Calculated properties

Formula, Theory, Valence offset (film less substrate) [eV], Conduction offset (film less substrate) [eV]
"P42/mmc PtS(112) on R-3c Al2O3(0001), fit 2", r²SCAN+rVV10 with HSE06 band edges, 1.62, -5.01